PBEsol on r2SCAN geometries gives the model's 3 Ti atoms bonded to three N and three O in the electrode in a stack of TiN(111)/monoclinic HfO2(001)/TiN(111) capacitor (remark: atoms' shifts narrowly missed their lab check; one small model of the interface) an initial-state ⟨ΔEB⟩ of Ti 2p referenced to the mean line inside the electrode of 0.01 eV, a lowest Ti 2p binding energy shift in the initial-state approximation, relative to the average binding energy in the electrode interior of -0.03 eV and a highest Ti 2p binding energy shift without final-state screening, with zero at the mean line in the electrode interior of 0.03 eV.
PBEsol on r2SCAN geometries gives the model's 21 Ti atoms bonded to five N and one O in the electrode in a stack of amorphous ZrO2 film with TiN(001) top and bottom electrodes and 5.2 × 10¹⁴ cm⁻² of extra oxygen (remark: atoms' shifts narrowly missed their lab check; one small model of the interface) an initial-state ⟨ΔEB⟩ of Ti 2p referenced to the mean line inside the electrode of 0.55 eV, a lowest Ti 2p binding energy shift in the initial-state approximation, relative to the average binding energy in the electrode interior of 0.24 eV and a highest Ti 2p binding energy shift without final-state screening, with zero at the mean line in the electrode interior of 0.82 eV.